r2SCAN+rVV10 predicts that Na6MgSe3S in P63mc (gap: HSE06, wavelength: 589, thickness: 500) has a computed Kane energy at the minimum direct band gap of 2.59 eV.

r2SCAN+rVV10 predicts that the cesium copper vanadium sulfide Cs2CuVS4 in Fddd, no. 70 (gap: HSE06, wavelength: 589, thickness: 500) has a computed Kane energy at the minimum direct band gap of 0.02 eV.

r2SCAN+rVV10 predicts that spinel Y2CdSe4 (gap: G0W0, wavelength: 589, thickness: 500) has a computed Kane energy at the minimum direct band gap of 1.48 eV.

r2SCAN+rVV10 predicts that ScHCl2 in P6_3/mmc, no. 194 (gap: HSE06, wavelength: 589, thickness: 500) has a computed Kane energy at the minimum direct band gap of 4.32 eV.

r2SCAN+U predicts that the potassium cobalt oxide KCoO2 in I-42d, no. 122 (gap: HSE06, wavelength: 589, thickness: 500) has a computed Kane energy at the minimum direct band gap of 0.20 eV.

r2SCAN+rVV10 predicts that orthorhombic calcium hafnium oxide in Pnma, no. 62 (gap: HSE06, wavelength: 589, thickness: 500) has a computed Kane energy at the minimum direct band gap of 0.59 eV.

r2SCAN predicts that Na3PSe4 (sodium tetraselenophosphate) in P-42_1c, no. 114 (gap: G0W0, wavelength: 365, thickness: 500) has a computed Kane energy at the minimum direct band gap of 0.00 eV.

r2SCAN+rVV10 predicts that PbSe (lead monoselenide) in Cmcm, no. 63 (gap: HSE06, wavelength: 589, thickness: 500) has a computed Kane energy at the minimum direct band gap of 2.83 eV.

r2SCAN gives the zinc beryllium sulfide ZnBeS2 in I-42d, no. 122 (gap: HSE06, wavelength: 589, thickness: 500) a computed Kane energy at the minimum direct band gap of 0.00 eV.

r2SCAN+rVV10 predicts that Al3RhO6 in R-3 (gap: HSE06, wavelength: 589, thickness: 500) has a computed Kane energy at the minimum direct band gap of 0.09 eV.

r2SCAN+rVV10 gives Ge2SeS in Pmn2_1, no. 31 (gap: HSE06, wavelength: 589, thickness: 500) a computed Kane energy at the minimum direct band gap of 0.12 eV.

r2SCAN+rVV10 gives Tl2PdI4Br2 in Pc, no. 7 (gap: HSE06, wavelength: 589, thickness: 500) a computed Kane energy at the minimum direct band gap of 0.40 eV.